DFT results

| compound | space group | system | functional | remark | result |
|---|---|---|---|---|---|
| Ru (0001), bare | - | MoO2Cl2 adsorbed on a full inhibitor layer of (dimethylamino)trimethylsilane (bound by SiMe3(NMe2) → SiC5H14N* + ½ H2; 1.9 per nm²), slab cell with a surface area of 1.57 nm² | rev-vdW-DF2//r²SCAN+rVV10 | not checked against measurements; it binds more strongly between the inhibitors | molecular adsorption energy (negative if bound) -0.74 eV |
| Mo(110) slab with a p(2×1) array of O adatoms in threefold-coordinated hollows (½ monolayer) | - | C atom (bonded to 3 H and Hf, and to 2 Mo of the surface) of intact adsorbed HfCp2Me2, 0.89 nm⁻² coverage | PBEsol ΔSCF on r²SCAN+rVV10 geometries | its lab check passed, but had no case like this; at best metastable, as a reacted form is lower | core-level C 1s binding energy (from the Fermi level, calibrated to one measured line) 284.57 eV |
| Si(100)-2×1 covered by NH2 and H (one each per dimer), same-side NH2 arrangement along the dimer row | - | reaction N-H* + MoO2Cl2 → N-MoO2Cl* + HCl (first ligand exchange), lateral cell area of 1.18 nm² | RPBE//r²SCAN+rVV10 | not checked against measurements | adsorption energy before reaction (negative if bound) 0.06 eV; reaction energy (from the separated reactants to the separated products) 0.59 eV; reaction energy (from the separated reactants to the adsorbed products, before desorption) 0.26 eV; desorption energy of the gaseous product 0.32 eV |
| oxidation of the Ga–As bond in the GaAs cluster model GaCl2(H2O)-AsH2 by H2O2 in aqueous solution | - | stepwise oxidative pathway, 1 M etchant, 3 added explicit waters | ωB97M-V/SMD//B3LYP-D4 | this method missed its lab check; probably too high, as this functional overestimates saddles with a long O-O bond; includes the metal's uptake of water; the metal may hold too few waters | electronic energy of the first transition state relative to the separated reactants (As-O forms, O-O breaks and 3 H transfers) 52.3 kJ/mol |
| amorphous gallium-zinc oxide (2:1 Ga:Zn) | - | Ga atom (neighbours O at 1.84, 1.89 and 1.89 Å; nearest metal Ga at 3.03 Å; 1.77 Å from the defect) with the most spin in its sphere at an O vacancy (charge +1; the missing O was bonded to 3 Ga; nearest metals Ga at 1.8 Å, Ga at 1.8 Å, Ga at 2.6 Å, Ga at 3.5 Å and Ga at 3.5 Å) | LAK on r²SCAN geometries | not checked against measurements; a learned potential made the glass; the isotropic part lacks core polarization; this form is never the stable one in HSE06 | isotropic ⁶⁹Ga hyperfine coupling 2447 MHz; principal ⁶⁹Ga hyperfine value (smallest in size) 2374 MHz; principal ⁶⁹Ga hyperfine value (middle in size) 2375 MHz; principal ⁶⁹Ga hyperfine value (largest in size) 2592 MHz |
| underdense amorphous InGaZnO4 of density 5.53 g/cm³ | - | O atom (bonded to 2 In and 1 Zn; to 3 In and 1 Zn without the defect; 2.68 Å from the defect) at an O vacancy (charge 0; the missing O was bonded to 4 In; nearest metals In at 2.0 Å, In at 2.1 Å, In at 2.5 Å, In at 2.5 Å and Ga at 3.5 Å) | DFT-r2SCAN | not checked against measurements; a learned potential made the glass; with the core hole its sign may differ | initial-state O 1s binding-energy shift (relative to its element's mean in the defect-free film) -0.07 eV; initial-state O 1s binding-energy shift (relative to the same atom without the defect) 0.29 eV |
| β-Ga2O3:W (C2/m) with [W] = 3.2×10²¹ cm⁻³ (8.33% of the Ga sites) | - | uncharged dopants in a regular array, each next to 6 oxygen atoms, r2SCAN lattice as before doping, mirror-only site symmetry, SOC ignored | LAK on r²SCAN geometries | not checked against measurements | magnetic moment per dopant 2.99 μB; magnetic moment on W 2.31 μB; magnetic moment on W's neighbors 0.14 μB |
| unsupported MgO(100) film (NaCl structure, Fm-3m, 8 cation layers) | - | (2×2) cell, 4 HF(ads)/35 Å² on each side | r²SCAN+rVV10 | not checked against measurements; it may have no barrier to the lower form; sensitive to the arrangement of H; only metastable | mean cation Bader charge in cation layer 1 (counted from the face with the higher vacuum level) 1.69 e; mean cation Bader charge in cation layer 2 (counted from the face with the higher vacuum level) 1.67 e; mean cation Bader charge in cation layer 3 (counted from the face with the higher vacuum level) 1.67 e; mean cation Bader charge in cation layer 4 (counted from the face with the higher vacuum level) 1.67 e; mean cation Bader charge in cation layer 5 (counted from the face with the higher vacuum level) 1.67 e; mean cation Bader charge in cation layer 6 (counted from the face with the higher vacuum level) 1.67 e |
| RuAl | Pm-3m, #221 | unsupported (111) film with a thickness of 0.78 nm, made, 9 atomic planes, Al termination on each side, ordered O adsorption on the top surface at 6.5 atoms nm⁻², [10-1] transport at 300 K | RPBE on rescaled r²SCAN geometries | not checked against measurements | ballistic conductance per width 4.37 G₀/nm; ballistic conductance per cross-sectional area 0.431 ×10¹⁵ S/m²; ratio to the bulk's ballistic conductance per area 0.325; ratio to the bulk's conductivity (at the same constant relaxation time) 0.126; ratio to the clean film's ballistic conductance (along the same crystal direction) 0.854 |
| LuPtP | P-6m2 | r2SCAN structure | LAK | the lattice has imaginary phonons at 295 K in one or more functionals | mean Fermi velocity 7.19 ×10⁵ m/s |
| the gas-phase reaction GeH2Et2 → GeH2Et + Et | - | - | PBE0-D3(BJ) | - | Ge-C distance to the leaving ligand in the reactant 1.957 Å; total Wiberg-Mayer bond order to the leaving ligand 0.93; relaxed force constant of the bond that breaks 250 N/m; Bader charge on the leaving ligand in the reactant -0.36 e; electronic dissociation energy to unrelaxed fragments 353 kJ/mol |
| OH⁻ attack on Si(SiH3)F2-H (a cluster representing silicon) with Si–H cleavage in water | - | 1 M etchant, 3 more waters treated explicitly, associative channel | r²SCAN-D4/SMD//B3LYP-D4 | this method missed its lab check; no saddle was found, so a constrained structure stands in for it; in ωB97M-V/SMD it lies below a neighboring minimum, so is no barrier from that side | Gibbs energy of the first transition state relative to the separated reactants (Si-O forms and H transfer, 25 °C) 31.9 kJ/mol |
| amorphous multicomponent oxide with In, Ga and Zn cations in a mole ratio of 2:1:1 | - | Zn atom (bonded to 4 O; 3.72 Å from the defect) at interstitial H (charge -1; as a hydroxyl; nearest metals Ga at 2.3 Å, Ga at 2.4 Å, Zn at 2.6 Å, Zn at 2.6 Å and Zn at 2.6 Å) | DFT-r2SCAN | not checked against measurements; a learned potential made the glass; it may ionize in a larger cell; metals trap two of the electrons, and in HSE06 such forms are almost never as stable as charge +1; without the cell's charged background, about 0.2 eV higher per unit of positive charge; with the core hole its sign may differ | initial-state Zn 1s binding-energy shift (relative to its element's mean in the defect-free film) -0.40 eV; initial-state Zn 1s binding-energy shift (relative to the same atom without the defect) -0.04 eV |
| bixbyite In2O3 | Ia-3, #206 | Sc substituting for In (ScIn), charge +1, spin 1/2, on the In site with 6 O at a mean 2.19 Å, about C1 symmetry, nucleus: O with 1 Sc at 2.19 Å and 3 In at 2.21 to 2.52 Å, with the most spin | r²SCAN on HSE06 geometries | in a test radical the isotropic part was over 25% off the all-electron value | isotropic ¹⁷O hyperfine coupling a -69.5 MHz; axial ¹⁷O hyperfine coupling b (A∥ = a + 2b) -87.9 MHz |
| OH-terminated amorphous Al2O3 (7.2 OH nm⁻²) | - | surface O atom (bonded to H and 2 Al; donating an H bond to O; 2.5 Å below the adsorbate-free surface's top heavy atom) beside intact adsorbed InMe3, 0.90 nm⁻² coverage | r²SCAN+rVV10 | one small patch, and a learned potential made the glass; the surface is metastable, as it has a lower form; at best metastable, as a reacted form is lower; a bond of the surface opens | bond length O-H 1.02 Å; shortest bond length O-Al 1.78 Å; longest bond length O-Al 1.79 Å; hydrogen-bond length from H to its acceptor (donated to O) 1.59 Å |
| sp²-bonded a-BN | - | one He atom, guest in the most stable position of one cell, its centre 2.76 Å from the nearest atom of the empty glass, nearest guest–host pair He–B at 2.76 Å | r²SCAN+rVV10 | not checked against measurements; the glass is a bond-switching model | solution energy (from the free gas, negative if bound) -0.02 eV; zero-point correction to the solution energy 0.03 eV |